DFT results

[DFT-r2SCAN] Ta4ZnPd5 (space group Cmmm): average DOS within approximately ±0.2 eV of the Fermi level = 0.755 states/eV per atom
[TM] Ti4Al3 (space group #191): average DOS within approximately ±0.2 eV of the Fermi level = 0.562 states/eV per atom
[PBEsol+D3(BJ)] CuZn3Te4 (space group P-43m), -1% biaxial strain in the (110) plane: average DOS within approximately ±0.2 eV of the Fermi level = 0.486 states/eV per atom
[DFT-r2SCAN] ordered Hf0.5Ti0.5Au (space group #99): average DOS within approximately ±0.2 eV of the Fermi level = 0.490 states/eV per atom, mean magnitude of the group velocity on the Fermi surface = 4.600 10⁵ m/s
[vdW-DF-C09] NiCu2Pt (space group #123), same cell size and shape as NiCu2In: average DOS within approximately ±0.2 eV of the Fermi level = 1.314 states/eV per atom, mean magnitude of the group velocity on the Fermi surface = 2.594 10⁵ m/s, spin polarization near the Fermi level = -30.97 %, largest atomic spin magnetic moment = 0.243 μ_B
[MS-PBEl] TiNi2Al3 (space group #123): average DOS within approximately ±0.2 eV of the Fermi level = 0.528 states/eV per atom
[DFT-r2SCAN] La2Ru4ZnSn3 (space group #115): average DOS within approximately ±0.2 eV of the Fermi level = 0.439 states/eV per atom
[DFT (LDA)] Nb2W2CN (space group #119): average DOS within approximately ±0.2 eV of the Fermi level = 0.403 states/eV per atom
[AM05] ordered Hf0.5Ti0.5B2 (space group #191): average DOS within approximately ±0.2 eV of the Fermi level = 0.134 states/eV per atom
[r2SCAN+SOC] Dy2CuAu (space group #225): average DOS within approximately ±0.2 eV of the Fermi level = 1.665 states/eV per atom, largest atomic spin magnetic moment = 4.545 μ_B, magnitude of the largest atomic orbital magnetic moment = 0.836 μ_B
[MGGAC] ScGe (space group Cmcm): average DOS within approximately ±0.2 eV of the Fermi level = 0.452 states/eV per atom, mean magnitude of the group velocity on the Fermi surface = 4.907 10⁵ m/s
[mBEEF] TiPtPd2 (space group #123): average DOS within approximately ±0.2 eV of the Fermi level = 0.272 states/eV per atom, mean magnitude of the group velocity on the Fermi surface = 3.065 10⁵ m/s
[HISS] Zr2MoAu (space group #225), +2% equibiaxial strain in (001): average DOS within approximately ±0.2 eV of the Fermi level = 0.736 states/eV per atom, mean magnitude of the group velocity on the Fermi surface = 4.016 10⁵ m/s, E(ε) − E(0) = 11.49 meV per atom, mean in-plane stress (negative in compression) = 4.818 GPa
[mBEEF] Lu2InGe (space group #38): average DOS within approximately ±0.2 eV of the Fermi level = 0.548 states/eV per atom, mean magnitude of the group velocity on the Fermi surface = 4.528 10⁵ m/s
[DFT-PBEsol] C15 NbCo2 (space group #227), ε_[111] = +1%, uniaxial: average DOS within approximately ±0.2 eV of the Fermi level = 1.576 states/eV per atom, E(ε) − E(0) = 1.444 meV per atom, applied uniaxial stress (σ > 0 for tension) = 3.628 GPa
[DFT-PBEsol] RuCo2Ni2 (space group R-3m), +1.6% biaxial strain in the (0001) plane: average DOS within approximately ±0.2 eV of the Fermi level = 1.250 states/eV per atom, spin polarization near the Fermi level = -36.19 %, largest atomic spin magnetic moment = 1.733 μ_B, E(ε) − E(0) = 9.048 meV per atom, mean in-plane stress (negative in compression) = 7.776 GPa
[DFT-PBEsol] Y2Pt3Cu (space group #166), same cell size and shape as Y2Ru3Cu: average DOS within approximately ±0.2 eV of the Fermi level = 0.550 states/eV per atom, free-carrier plasma energy averaged over all directions = 3.908 eV, basal-plane Drude plasma energy ħω_p = 3.445 eV, Drude plasma energy ħω_p along the c axis = 4.699 eV, directionally averaged resistivity–mean free path product = 13.86 10⁻¹⁶ Ω m², in-plane ρ_0 × λ (⊥ c) = 17.07 10⁻¹⁶ Ω m²
[DFT-HSE06] BaPdSiGe2 (space group #107), +3% equibiaxial strain in (100): average DOS within approximately ±0.2 eV of the Fermi level = 0.315 states/eV per atom, E(ε) − E(0) = 13.69 meV per atom, mean in-plane stress (negative in compression) = 3.139 GPa
[DFT-r2SCAN] CoAuBi3 (space group P21/m), +2% biaxial strain in the (001) plane: average DOS within approximately ±0.2 eV of the Fermi level = 0.579 states/eV per atom, E(ε) − E(0) = 4.842 meV per atom, mean in-plane stress (negative in compression) = 1.597 GPa
[DFT-HSE06] LaPtGe2Sn (space group #107): average DOS within approximately ±0.2 eV of the Fermi level = 0.232 states/eV per atom, polycrystalline shear modulus in the Voigt-Reuss-Hill approximation = 32.67 GPa, Young's modulus (Voigt–Reuss–Hill average) = 88.10 GPa, C11 = 142.2 GPa, C12 = 90.10 GPa, C13 = 64.60 GPa
[OFR2] L12 Ni3Ge: average DOS within approximately ±0.2 eV of the Fermi level = 0.595 states/eV per atom, mean magnitude of the group velocity on the Fermi surface = 1.473 10⁵ m/s
[DFT-PBEsol] Rh5Ge3 (space group #65), same cell size and shape as Rh5Sn3: average DOS within approximately ±0.2 eV of the Fermi level = 0.511 states/eV per atom
[DFT-r2SCAN] Ti4AgAl5 (space group #123): average DOS within approximately ±0.2 eV of the Fermi level = 0.650 states/eV per atom
[DFT-PBEsol] In2Ga2SbAs3 (space group #156): average DOS within approximately ±0.2 eV of the Fermi level = 0.031 states/eV per atom, polycrystalline shear modulus in the Voigt-Reuss-Hill approximation = 29.21 GPa, Young's modulus (Voigt–Reuss–Hill average) = 74.76 GPa, C11 = 97.71 GPa, C12 = 40.17 GPa, C13 = 28.50 GPa
[DFT-r2SCAN] Sc4SnN2Se (space group #187): average DOS within approximately ±0.2 eV of the Fermi level = 0.349 states/eV per atom
[DFT-HSE06] LaHfNi (space group #129): average DOS within approximately ±0.2 eV of the Fermi level = 0.665 states/eV per atom
[optB88-vdW] HfMo (space group #227): average DOS within approximately ±0.2 eV of the Fermi level = 1.246 states/eV per atom, mean magnitude of the group velocity on the Fermi surface = 5.026 10⁵ m/s
[r2SCAN+SOC] TiP-type molybdenum monocarbide, pressure: 8 GPa: average DOS within approximately ±0.2 eV of the Fermi level = 0.325 states/eV per atom
[DFT-PBEsol] ZrAl2 (space group P6/mmm), -3% uniaxial strain along [1-100]: average DOS within approximately ±0.2 eV of the Fermi level = 0.378 states/eV per atom, mean magnitude of the group velocity on the Fermi surface = 6.371 10⁵ m/s, applied uniaxial stress (σ > 0 for tension) = -6.127 GPa
[DFT-PBEsol] Mn2FeIn (space group F-43m), on the lattice of Mn2FeAl (remark: doubtful): average DOS within approximately ±0.2 eV of the Fermi level = 0.985 states/eV per atom, mean magnitude of the group velocity on the Fermi surface = 1.534 10⁵ m/s, spin polarization near the Fermi level = 78.21 %, largest atomic spin magnetic moment = 2.367 μ_B
[PBEsol+SOC] La3ZnCd2 (space group P4/mmm), on the lattice of La3ZnIn2: average DOS within approximately ±0.2 eV of the Fermi level = 1.070 states/eV per atom
[DFT-PBEsol] InAl3N2As2 (space group Cm): average DOS within approximately ±0.2 eV of the Fermi level = 0.138 states/eV per atom, polycrystalline shear modulus in the Voigt-Reuss-Hill approximation = 29.08 GPa, Young's modulus (Voigt–Reuss–Hill average) = 79.05 GPa, ν (Hill average) = 0.359, Vickers hardness predicted by an empirical model = 4.390 GPa, polycrystalline longitudinal sound velocity = 5.329 km s⁻¹